Calculated properties

At the PBEsol level, ordered YNiGe0.5Si0.5 (No. 187) (remark: without LO-TO splitting) shows an ω_max(Γ) of 324 cm⁻¹. At the HSE06 level, ordered VCoSi0.25Ge0.75 (No. 215) shows an a-axis lattice constant of 5.416 Å, a density of 7.163 g/cc, a mean distance to the closest neighbouring atom of 2.336 Å, a smallest first-neighbour distance of germanium of 2.355 Å and a first-shell Ge bond distance (max.) of 2.355 Å. At the r2SCAN level, MoCo4Rh2Ga (No. 123) shows a density of 10.45 g/cc, a mean distance to the closest neighbouring atom of 2.548 Å, an a-axis lattice constant of 5.169 Å, a unit-cell parameter c of 3.610 Å, an average distance d_avg from Rh to the 12 nearest atoms of 2.574 Å and an average distance d_avg from Co to the 12 nearest atoms of 2.574 Å. At the r2SCAN level, orthorhombic CuGeO3 (Pmma) (remark: not the ground state) shows a maximum atom-resolved spin moment of 0.687 μB. At the r²SCAN+rVV10 level, CdI2-type VI2 (P-3m1) (-1.5% uniaxial strain along [1-100]) shows a V/N of 32 Å^3/atom. According to PBEsol, Sr2Ta2O7 (strontium pyrotantalate) (No. 63) (at 5 GPa) has a minimum optical phonon frequency ω_min at the Γ point (imaginary modes negative) of -61.59 cm⁻¹, a mean clamped-ion dielectric constant of 4.553 and an isotropically averaged refractive index n(λ → ∞) of 2.134. At the PBEsol level, InMnGaF6 (No. 149) shows an E_form of -2.3 eV atom⁻¹. According to HSE06, VTaGe4 (No. 12) (at 5 GPa) (remark: without LO-TO splitting) has an ω_max(Γ) of 277 cm⁻¹.